DFT results

## CaPu2B10O19 (space group C2, monoclinic)
r²SCAN+U results
ΔE_hull: 0.0 meV/atom
ρ: 4.82 g/cm3

## RbLiNpO3 (space group Cmcm, orthorhombic)
r²SCAN+U results
net magnetization: 0.00 μB per atom